First-principles data

Compound  System  Theory  Shortest Rh–Sb bond length, q = 0 [angstrom]  Magnitude of the Rh displacement from its lattice site for defect charge 0 [angstrom]  Shortest Rh–Sb bond length, q = -1 [angstrom]  Magnitude of the Rh displacement from its lattice site for defect charge -1 [angstrom]  Shortest Rh–Sb bond length, q = -2 [angstrom]  Magnitude of the Rh displacement from its lattice site for defect charge -2 [angstrom]
gallium antimonide (GaSb)  point defect Rh_Ga  DD-RSH-CAM  2.50  0.26  2.52  0.17  2.52  0.20